Simulation summary

SrCaSn2O6 in No. 123 was studied in DFT (r2SCAN), where its E_form equals -2.42 eV/atom.